Th-Ga compound ThGa (space group Pnma, No. 62) by GGA-PBEsol → density of states N(E) averaged over approximately EF ± 0.4 eV 0.873 states/eV per atom
lithium bismuth lead oxide (LiBiPb2O6) (space group R3, No. 146) by r2SCANh → computed bandgap energy 1.53 eV
Pd-Ni compound PdNi (space group Pm-3m, No. 221) by MEAM (force field) (remark: without LO-TO splitting) → highest Γ-point phonon frequency 274 1/cm
ordered Hg0.5Zn0.5S (space group P3m1, No. 156) by PET-OMAD-S+D3(BJ) (machine-learned potential) → bulk modulus 70 GPa
InGaNAs (space group R3m, No. 160), applied [0001]–[1-100] shear of +3% by MACE-MPA-0 (machine-learned potential) → ΔE vs. the undeformed cell 1.192 meV atom⁻¹, τ 0.656 GPa
tin zirconium telluride (SnZr2Te6) (space group P-3m1, No. 164), same cell size and shape as SnPt2Te6 by LDA → density of states N(E) averaged over approximately EF ± 0.2 eV 0.417 states/eV per atom
platinum nickel germanide (PtNiGe2) (space group Pmc21, No. 26), biaxially strained by -1.6% in the (001) plane by PET-OMat-S (machine-learned potential) → ΔE vs. the undeformed cell 3.118 meV atom⁻¹, avg. in-plane stress (+ = tension) -2.059 GPa
scandium indium aluminum oxide (ScIn2AlO6) (space group R3, No. 146) by SevenNet-l3i5 (machine-learned potential) → enthalpy of formation -2.36 eV atom⁻¹